Simulation summary

(010)-oriented SrAu2Sn2 surface (space group P21/m), slab thickness = 9.2 Å by hybrid DFT (HSE06) => density of states N(E) averaged over approximately E_F ± 0.2 eV 0.414 states/eV per atom
Ga3AlPSb3, (11-20) thin film, ~8 Å thick, indexed on the ordered crystal's axes, outermost Sb replaced by As by HISS => theoretical energy gap 1.91 eV
(010)-oriented La6PS5 surface (space group C2/m), slab thickness = 12.4 Å by DFT (PBEsol) => surface formation energy 1.05 J m-2
MgTl2SiTe4 (space group I-42m), (100) surface, 8.3 Å film by PET-OMAD-S (machine-learned potential) => surface formation energy 0.17 J m-2
lithium gallium sulfide (space group I-42d) by hybrid DFT (HSE06) => CBM effective mass 0.35 mₑ
(100)-oriented In3Al2N2P3 surface (space group Imm2), slab thickness = 5.6 Å by r2SCAN+D3(BJ) => theoretical lowest direct bandgap 0.646 eV
scandium nickel borocarbide, (100) thin film, ~8 Å thick, indexed on the ordered crystal's axes, outermost Ni replaced by Co by hybrid DFT (HSE06) => density of states N(E) averaged over approximately E_F ± 0.2 eV 0.285 states/eV per atom
(100)-oriented SrCaTi2O6 surface (space group I-42m), slab thickness = 8.1 Å by BEEF-vdW (remark: doubtful: it includes the strain energy of another functional's geometry) => surface formation energy 0.97 J m-2
Mo2Rh3Co3 (space group P-6m2), Cu atom occupying a Co lattice site, 1/9 substitution by DFT (PBEsol) => substitutional energy 0.48 eV
Ga4Al2P3As3 (space group P-4m2) by DFT (PBEsol) => B_0 78 GPa
Mn3Ge (space group Pm-3n) by HSEsol => magnetization M 3.00 μB/atom; vs experiment: Mn3Ge (D0_22, I4/mmm): saturation moment per atom = 0.23 μB (298 K, composition Mn3.4Ge)
D019 Fe3Ga, Mg atom occupying a Fe lattice site, 1/18 substitution by DFT (PBEsol) => substitutional energy 0.84 eV